Computed values

| crystal | space group | functional | result |
|---|---|---|---|
| HfRbF5 | P4/mmm | r2SCAN meta-GGA | ΔEf -3.79 eV atom⁻¹ |
| Au2AgCsS2 | C2/m | r2SCAN+rVV10 | mass density 6.92 g/cm3; energy relative to the most stable decomposition products -10 meV/atom; cohesive energy Ec 3.48 eV atom⁻¹ |
| Fe2Si2O9H4 | P1 | r2SCAN+U | magnetic moment per atom 0.00 μ_B/atom |
| TlLu6Sc5O18 | P21/c | r2SCAN meta-GGA | calculated band gap including spin-orbit coupling 3.83 eV |
| Sn3FeZr2Hf3 | P6_3/mcm | r2SCAN meta-GGA | magnetic moment per atom 0.13 μ_B/atom |
| MgSr2Ge2O7 | P-42_1m | HSE06 hybrid DFT | calculated lowest direct bandgap 5.54 eV |
| OsNa5O6 | C2/m | r2SCAN meta-GGA | ΔEf -1.62 eV atom⁻¹ |
| VTi5Sb2 | P-4m2 | DFT (PBEsol) | magnetic moment per atom 0.00 μ_B/atom |
| BaYbHf2O6 | Pmc21 | DFT (PBE) | ΔEf -3.25 eV atom⁻¹ |
| CuK2CsO2 | P4_2/m | r2SCAN meta-GGA | V/N 23.3 Å^3/atom |
| CaGaSiN3 | Cc | HSE06 hybrid DFT | calculated lowest direct bandgap 4.93 eV; mass density 4.14 g/cm3; energy relative to the most stable decomposition products -11 meV/atom |
| AlMg2Sc | Fm-3m | r2SCAN meta-GGA | magnetic moment per atom 0.00 μ_B/atom |
| Bi2MnFeO6 | Pc | r2SCAN+U+rVV10 | ΔEf -1.60 eV atom⁻¹ |
| ZrSe2S | P21/m | r2SCAN+rVV10 | V/N 22.8 Å^3/atom |
| ordered RuTe0.5Se1.5 | R-3 | r2SCAN meta-GGA | calculated VBM–CBM gap 0.22 eV |
| HgBi2Na4O8 | P-1 | r2SCAN meta-GGA | V/N 14.4 Å^3/atom |